Computed values

compound & space group & theory & result & measured \\
\hline
NaTh$_{2}$S$_{3}$ & No. 166 & r²SCAN & mass density 6.72 g/cc; signed distance to the hull of all other phases (positive above) 72 meV per atom; cohesive energy E$_{c}$ 5.56 eV atom⁻¹; density of states at the Fermi energy 0.12 per eV per atom & - \\
Al$_{8}$C$_{3}$N$_{4}$ & No. 160 & r²SCAN & mass density 3.11 g/cc; cohesive energy E$_{c}$ 5.62 eV atom⁻¹ & Al8C3N4 (R-3m): density 3.05 g/cm³ \\